First-principles data

Task: estimate the r2SCAN molecular dynamics result for the recoil ejection of F from the surface of (110) surface of aluminum, initially bare, with 6.7 fluorine atoms added per square nanometer (outermost F atom with 1 F-Al bond to the surface, 8.173 eV recoil along the outward surface normal, 0.90 nm² cell, 0 K, single trajectory).
Answer: maximum force opposing ejection of the F atom 4.57 eV/Å, upward displacement of the F atom at maximum force 0.45 Å, θ_exit (from the surface normal, as the F comes clear) 0 degrees, lateral translational energy of F upon detachment from the surface 0.00 eV, E_k(slab) when the F gets clear of the surface 0.51 eV and largest displacement of any substrate atom when the fluorine atom breaks free of the surface 0.47 Å

Task: estimate the DD-PBE0 on HSE06 geometries result for a vacant O site complexed with Y-site Al in C-type Y₂O₃ (charge -1, spin 1/2, on the Y site with 6 O at a mean 2.28 Å, about C1 symmetry, nucleus: O with 1 Al at 1.80 Å and 3 Y at 2.30 to 2.39 Å, 4.39 Å from the atom with the most spin).
Answer: isotropic ¹⁷O HFCC -14.8 MHz, anisotropic ¹⁷O hyperfine coupling constant b (A∥ = a + 2b) -4.01 MHz and site spin magnetisation (Voronoi-cell integration) 0.025 electrons

Task: estimate the r2SCAN on HSE06 geometries result for Al-site Co in α-Al₂O₃ (R3̄c, #167) (charge +1, spin 1/2, about C3 symmetry, nucleus: Al with 6 O at 1.84 to 1.98 Å, 2.8 Å from the atom with the most spin, mean of 3 alike).
Answer: site spin magnetisation (Voronoi-cell integration) 0.001 electrons

Task: estimate the r2SCAN ΔSCF on HSE06 geometries result for a Si atom (bonded to 1 O at 1.68 Å and 3 Si at 2.39 to 2.49 Å; 1.3 Å from the defect's centre; 0.3 Å into the Si from the Si/SiO2 interface at the channel's upper face) at an O vacancy (charge 0; 0.1 Å into the amorphous SiO2 from the Si/SiO2 interface at the channel's upper face) in a stack of HfO2/SiO2 on Si(001) (remark: atoms' shifts narrowly missed their lab check; one small model of the interface; the frozen core made Si's shifts 12% too large in test molecules).
Answer: Si 2p binding energy shift with respect to the average in the interior of defect-free silicon 1.36 eV

Q: What does r2SCAN+rVV10 give for a-HfO₂ (6.7 OH/nm²) with 0.8 HF/nm² adsorbed (1.20 nm² surface cell) (remark: a rebuilt layer, which a real surface needn't reach; one patch of a glass that a learned potential made)?
A: The change in the vacuum level from the unmodified surface, with potentials aligned deep in the slab is 0.10 eV.

Q: What does rev-vdW-DF2 give for the reaction ZrCpCl3* → ZrCl3* + (Cp)* on Si-terminated ZrSi2(021) (axes c < a < b) (remark: this method missed its lab check)?
A: The energy barrier for the surface reaction from the adsorbed initial state is 1.53 eV and the transition-state energy relative to the gas-phase reactant is -0.02 eV.

Task: estimate the r2SCAN on r2SCAN+rVV10 geometries result for reacted InMe3 (split into CH3ClIn (with Cl from the slab, on Si) and C2H6 (with no bond to the surface)) on Si0.5Ge0.5(100)-(2×1), with one Cl on each dimer atom (coverage 0.82 per nm²) (remark: one random arrangement of the alloy; other products may be lower).
Answer: change in vacuum level on adsorption (after minus before) -0.15 eV

Task: estimate the PW6B95-D3(BJ)//ωB97X-D3(BJ) result for the gas-phase ligand exchange MoBr4 + BCl3 → MoBr3Cl + BBrCl2 (remark: not checked against measurements).
Answer: reaction enthalpy ΔH_r (298 K) 20.2 kJ/mol

Q: What does HSE06 on r2SCAN geometries give for an O atom (bonded to 3 In and 1 Zn; 3.55 Å from the defect) at an O vacancy (charge 0; the missing O was bonded to 3 In; nearest metals In at 1.7 Å, In at 2.0 Å, In at 2.3 Å, Ga at 3.0 Å and Ga at 3.5 Å) in amorphous In-Ga-Zn oxide (In:Ga:Zn = 3:2:1) (remark: such values missed their lab check; a learned potential made the glass)?
A: The ¹⁷O quadrupole coupling C_Q (eQV_zz/h) is -2.75 MHz.

Task: estimate the r²SCAN result for Zr at the coincidence interface of Ir(111) with Ti-terminated TiN(111) (one solute atom per 1.02 nm², matched at 16:13 surface cells, rotated by 13.9°, TiN strained by 0.8% and 0.8%) (remark: this method missed its lab check; an idealized interface, with no sites tried inside the TiN; the conductor would break within itself first).
Answer: Δ(2γ_int) per solute atom in the Rice-Wang model, solute on the Ir fracture surface (negative = embrittling) -0.70 eV and change in the Griffith work of interfacial separation due to the solute (solute on the Ir fracture surface) -0.11 J m-2

Task: estimate the r2SCAN with HSE06 band edges result for a Li interstitial in Ga₃AlP₄ (P4̄3m, #215) (atomically ordered alloy) (remark: a lower state may be missing).
Answer: most positive stable charge state 1 e and lowest charge state that is stable 0.00 e

Q: What does ωB97M-V//ωB97X-D3(BJ) give for the gas-phase dissociation SiF3(hmds)⁻ → SiF2(hmds)⁻ + F (hmds: bis(trimethylsilyl)amido) (remark: not checked against measurements; the ion is at best metastable; a dipole-bound anion wouldn't show in this basis)?
A: The reaction energy for dissociation at 0 K is 4.15 eV.

Task: estimate the PBEsol on r2SCAN geometries result for Mo diffusion via vacancies in Ta₂AlC (P6₃/mmc, #194) (substituting for Al, as a complex with a vacant Al site) (remark: not checked against measurements; activation energies built on it missed their lab check).
Answer: migration energy in the (001) plane 1.29 eV and maximum saddle-point energy of the dopant-moving jumps, with the lowest dopant–vacancy pair as zero 1.29 eV

Q: What does rev-vdW-DF2 give for near-surface outward diffusion of atomic F in the Si-terminated NiSi₂(111) slab (weakest-bound of 5 F adatoms per supercell (9.8 atoms/nm²), from its preferred site 2.58 to 5.16 Å below the surface to its preferred subsurface site in the top 2.58 Å, others still adsorbed) (remark: not checked against measurements; a whole plane shifted sideways, so it may depend on the slab's size; not the effective barrier, as the route passes a lower minimum that would trap the atom)?
A: The saddle-point energy relative to the initial site, ZPE not included is 0.63 eV.

Q: What does r²SCAN give for the 13 non-hydroxyl O atoms (those within 4 Å of the defect) at interstitial H (charge -1; as a hydroxyl; nearest metals In at 2.4 Å, In at 2.5 Å, Zn at 2.6 Å, In at 2.7 Å and In at 2.8 Å) in amorphous indium zinc oxide with an atomic In:Zn ratio of 2:1 (remark: not checked against measurements; a learned potential made the glass; it may ionize in a larger cell; metals trap two of the electrons, and in HSE06 such forms are almost never as stable as charge +1; includes a lasting rearrangement of the glass; without the cell's charged background, about 0.2 eV higher per unit of positive charge)?
A: The mean initial-state chemical shift in O 1s binding energy with respect to the same sites in the defect-free host is -0.02 eV.

Q: What does scalar-relativistic r2SCAN give for an isolated system of one neutral osmium atom and one neutral thallium atom (lowest-lying state found, measured from the free-atom dissociation limit) (remark: not checked against measurements; lacks spin-orbit coupling, which matters here)?
A: The interaction energy at a separation of 1.2 Å is 145.5 eV, the interaction energy at a separation of 1.3 Å is 95.10 eV, the interaction energy at a separation of 1.4 Å is 62.27 eV, the interaction energy at a separation of 1.5 Å is 40.76 eV, the interaction energy at a separation of 1.6 Å is 26.25 eV and the interaction energy at a separation of 1.8 Å is 10.15 eV.

Q: What does harmonic transition-state theory on optB88-vdW//rev-vdW-DF2 give for the dissociation of TaNI₃* into TaNI₂* and I* on N-terminated ε-TaN(101̄1) (remark: the same calculation in rev-vdW-DF2 missed its lab check on barriers; the saddle has no imaginary mode on a rigid slab)?
A: The log₁₀ of the forward rate constant k_f (s⁻¹) at 200 °C is 12.2, the log₁₀ of the forward rate constant k_f (s⁻¹) at 300 °C is 12.2, the log₁₀ of the forward rate constant k_f (s⁻¹) at 400 °C is 12.2 and the log10(k_rev/s⁻¹) at 300 °C, per site at unit coverages is 6.7.

Q: What does r2SCAN+rVV10 give for rhenium cluster containing 5 atoms, supported on copper(100) (most stable isomer lying flat on the surface)?
A: The minimum Re–Re distance within the cluster is 2.33 Å, the shortest interatomic distance to Cu in the surface is 2.51 Å, the net Bader charge of the cluster is 0.09 e, the sum of the Hirshfeld spin moments of the cluster atoms is 3.3 μ_B and the adhesion energy from a single-point free-cluster reference at the supported geometry (positive if bound) is 13.89 eV.

Q: What does HSE06 ΔSCF on r2SCAN geometries give for an O atom (neighbours Zn at 1.92 Å (which has 4 O), Zn at 1.95 Å (4 O), Zn at 1.96 Å (4 O), In at 2.13 Å (5 O)) in a-InGaZnO (In:Ga:Zn = 2:1:2) (undefected host, quenched structure no. 5) (remark: not checked against measurements; a learned potential made the glass)?
A: The O 1s BE shift vs. mean O BE of the defect-free film is -0.35 eV.

Q: What does harmonic transition-state theory on RPBE//rev-vdW-DF2 give for the reaction SiHCl₃* → SiCl₃* + H* on Co/Si-terminated CoSi(100) precovered with 1.9 (Cp) per nm² (surface cell area 1.56 nm²) (remark: any barrier to entering the layer is left out; may be too fast, as any rise to the separated fragments isn't counted)?
A: The common logarithm of the reaction probability per surface collision from the gas phase at 300 °C, layer blocking not included is -12.7.

Task: estimate the r2SCAN on HSE06 geometries result for Ga-site Ge complexed with Ga-site Fe in wurtzite GaN (charge 0, spin 2, about C1 symmetry, nucleus: Ga with 4 N at 1.91 to 1.96 Å, 3.19 Å from the atom with the most spin).
Answer: ⁶⁹Ga quadrupole coupling constant -9.81 MHz and site spin magnetisation (Voronoi-cell integration) 0.006 electrons

Task: estimate the r2SCAN on HSE06 geometries result for C on B's site next to Si on B's site in h-BN (P63/mmc) (at the measured lattice, charge +1, spin 1/2, about C1 symmetry, nucleus: B with 3 N at 1.43 to 1.46 Å, 2.64 Å from the atom with the most spin) (remark: in a test radical the isotropic part was over 25% off the all-electron value).
Answer: a_iso(¹¹B) -1.58 MHz and dipolar hyperfine coupling T of ¹¹B (A∥ = a_iso + 2T) -0.69 MHz

Q: What does r²SCAN give for an In atom (bonded to 5 O; 3.62 Å from the defect) at an O vacancy with one H 4.3 Å away (charge +1; as H on metal; the missing O was bonded to 1 In and 2 Ga; the metals nearest to the vacant site are Ga at 1.9 Å, In at 2.0 Å, Ga at 2.3 Å, In at 2.9 Å and Ga at 3.5 Å) in amorphous indium gallium oxide with an atomic In:Ga ratio of 1:2 (remark: such values missed their lab check, which had only other elements; a learned potential made the glass; the sign means little, as η is near 1)?
A: The ¹¹⁵In quadrupolar coupling constant C_Q is 113 MHz and the η (EFG) is 0.93.

Q: What does binary-encounter-Bethe (BEB) theory on G0W0 levels//ωB97X-D3(BJ) give for gaseous GeCl3(NEt2) (name: trichloro(diethylamino)germane) (remark: not checked against measurements)?
A: The electron energy E_max at peak ionization cross section is 71 eV.

Task: estimate the harmonic transition-state theory on RPBE//rev-vdW-DF2 result for the reaction SiCl2SiCl3* → SiCl3* + SiCl2* on Si-terminated HfSi(210) (axes b < c < a) (remark: the saddle is mainly another motion than the bond's breaking; further bonds break past the saddle).
Answer: log₁₀ of the forward rate constant k_f (s⁻¹) at 200 °C 3.0, log₁₀ of the forward rate constant k_f (s⁻¹) at 300 °C 4.8, log₁₀ of the forward rate constant k_f (s⁻¹) at 400 °C 6.2 and log10(k_rev/s⁻¹) at 300 °C, per site at unit coverages 0.4

Task: estimate the binary-encounter-Bethe (BEB) theory on G0W0 levels//ωB97X-D3(BJ) result for gaseous CH2I (name: iodomethyl radical) (remark: not checked against measurements).
Answer: total ionization cross section at an incident electron energy of 10 eV 0.164 Å², total ionization cross section at an incident electron energy of 12 eV 0.928 Å², total ionization cross section at an incident electron energy of 15 eV 2.30 Å², total ionization cross section at an incident electron energy of 20 eV 4.30 Å², total ionization cross section at an incident electron energy of 30 eV 6.80 Å² and total ionization cross section at an incident electron energy of 50 eV 8.32 Å²

Q: What does rev-vdW-DF2 give for CH₃C(CH₃)NCCH₃(ads) → CH₃C(CH₂)NCCH₃(ads) + H(ads) on Al/Cu-terminated θ-CuAl₂(101) (remark: this method missed its lab check)?
A: The energy barrier for the surface reaction from the adsorbed initial state is 0.89 eV.

Q: What does LDA on r2SCAN+rVV10 geometries give for a short-circuited Pt(111)/wurtzite Al₀.₆₇Sc₀.₃₃N(0001)/Pt(111) capacitor (8 cation planes thick, ordered alloy with zigzag chains of the rarer cation, fcc Pt strained to fit the film, abrupt single-domain model, polarized from bottom to top, with one N vacancy in the outermost layer at the bottom interface, one per 55 Å², neutral cell) (remark: not checked against measurements)?
A: The uncorrected energy cost of creating a vacancy, taking N₂ at 0 K as the reference state is 1.39 eV.

Task: estimate the r²SCAN result for a Zn atom (bonded to 4 O; to 5 O without the defect; 3.71 Å from the defect) at an O vacancy holding one H (charge +1; as H on metal; the missing O was bonded to 3 Ga; nearest metals Ga at 1.6 Å, Ga at 2.0 Å, Ga at 3.0 Å, Ga at 3.1 Å and Zn at 3.3 Å) in amorphous gallium zinc oxide with an atomic Ga:Zn ratio of 5:1 (remark: such values missed their lab check; a learned potential made the glass; includes a lasting rearrangement of the glass).
Answer: ⁶⁷Zn quadrupolar coupling constant C_Q -14.3 MHz and η (EFG) 0.34

Q: What does PBE0-D3(BJ) on r2SCAN+rVV10 geometries give for one Ar atom in HfAl₂O₅ in the amorphous state (remark: not checked against measurements; a learned potential made the glass; in some cells counted from a lower form of the glass, or the top is approximate, as no saddle converged, or one of the path's saddles is unconfirmed, so the barrier may be too low, or a lower path may be missing)?
A: The median diffusion activation energy E_D (5 cells, maximum along the most favourable pathway through the glass, measured from the most stable site) is 3.64 eV.

Q: What does r2SCAN+rVV10 give for fluorinated anatase TiO2(001), with 4.7 terminal F per nm², after adsorbing 0.8 HF per nm² (1.28 nm² cell) (remark: a rebuilt layer, which a real surface needn't reach)?
A: The change in the vacuum level from the unmodified surface, with potentials aligned deep in the slab is -0.19 eV.

Task: estimate the r²SCAN result for an O atom (bonded to 4 In; 2.57 Å from the defect) at interstitial H (charge +1; as a hydroxyl; nearest metals In at 2.5 Å, In at 2.7 Å, In at 2.7 Å, In at 2.8 Å and In at 2.9 Å) in amorphous indium gallium oxide with an atomic In:Ga ratio of 2:1 (remark: such values missed their lab check; a learned potential made the glass).
Answer: ¹⁷O quadrupole coupling C_Q (eQV_zz/h) 1.69 MHz and η (EFG) 0.86